Crystal & Functional & Remark & Energy change on dissociation at 0 K [eV] \\
\hline
the gas-phase dissociation Ir(EtCp)(C2H4)⁻ → Ir(C2H4) + EtCp⁻ & ωB97M-V//ωB97X-D3(BJ) & not checked against measurements & 3.14 \\